Computed values

## Sc2F3Cl3 (No. 187)
PET-MAD-S 1.6 (machine-learned potential) results
heat of formation: -2.75 eV atom⁻¹

## MgZnSi2O6 (Pmc21)
GGA-PBE results
electron band mass: 0.35 m_0

## HfZrTiN3 (No. 156)
r²SCAN results
D(E) averaged from about 0.2 eV below to about 0.2 eV above E_F: 0.342 states/eV per atom

## ordered In0.25Ga0.75P (No. 8), +1.2% isotropic strain within the (100) plane
GLLB-SC results
electron band mass: 0.15 m_0